First-principles data

## AlCu2Se3 (Cc, #9)
DFT (r2SCAN) results
plasma frequency ω_p: 2.51 eV
RMS Fermi velocity: 3.14 ×10⁵ m/s
ρ·λ: 26.1 ×10⁻¹⁶ Ω m²
ħω_p,min: 2.16 eV
ω_p,max: 2.93 eV
product of resistivity and electron mean free path along the most favourable axis: 18.7 ×10⁻¹⁶ Ω m²

## WTi3 (Cmcm, #63)
DFT (r2SCAN) results
plasma frequency ω_p: 3.54 eV
RMS Fermi velocity: 2.38 ×10⁵ m/s
ρ·λ: 10.8 ×10⁻¹⁶ Ω m²
ħω_p,min: 3.45 eV
ω_p,max: 3.67 eV
product of resistivity and electron mean free path along the most favourable axis: 9.13 ×10⁻¹⁶ Ω m²

## FeSc3Si3 (C2/m, #12)
DFT (r2SCAN) results
plasma frequency ω_p: 1.89 eV
RMS Fermi velocity: 2.27 ×10⁵ m/s
ρ·λ: 32.6 ×10⁻¹⁶ Ω m²
ħω_p,min: 1.11 eV
ω_p,max: 2.19 eV
product of resistivity and electron mean free path along the most favourable axis: 24.2 ×10⁻¹⁶ Ω m²

## W5Ta4Ti (P4/mmm, #123)
DFT (r2SCAN) results
plasma frequency ω_p: 6.90 eV
RMS Fermi velocity: 5.62 ×10⁵ m/s
ρ·λ: 6.39 ×10⁻¹⁶ Ω m²
ħω_p,min: 5.93 eV
ω_p,max: 7.34 eV
product of resistivity and electron mean free path along the most favourable axis: 5.56 ×10⁻¹⁶ Ω m²